Calculations on Al(N(CH3)2)3 adsorbed on Al-terminated θ-CuAl2(001) precovered with 2.2 acac per nm² (1.83 nm² cell, acac: acetylacetonate) with r²SCAN+rVV10//rev-vdW-DF2 (remark: the same calculation in rev-vdW-DF2 missed its lab check on clean surfaces; the surface itself rearranges; the layer rearranges into a higher form than its reference, and a lower one may exist; the layer has a lower arrangement that the search missed) yield a surface binding energy of the adsorbate, E_b (negative if bound) of -1.63 eV and a change in adsorption energy relative to the clean surface (positive = weaker binding) of 1.29 eV.
Calculations on Os_Sn in rutile SnO₂ [P4₂/mnm] (charge +3, spin 1/2, about D2h symmetry, nucleus: O with 1 Os at 1.89 Å and 2 Sn at 2.18 to 2.23 Å, 1.89 Å from the atom with the most spin, mean of 4 alike) with r²SCAN on HSE06 geometries yield a C_Q(¹⁷O) of -2.75 MHz and a Voronoi spin population of the atom of 0.059 electrons.